First-principles data

[DFT-r2SCAN] ScTi4N5 (No. 71), (010) surface: surface formation energy = 1.45 J m-2
[DFT-r2SCAN] TlIn2GaTe4 (No. 23), (011) surface: surface formation energy = 0.13 J m-2
[DFT-r2SCAN] Be2PbSiAs4 (No. 82), (110) surface: surface formation energy = 0.77 J m-2
[DFT-r2SCAN] Ti4Ir3 (No. 2), (01-1) surface (remark: perhaps lowered by a distortion): surface formation energy = 2.09 J m-2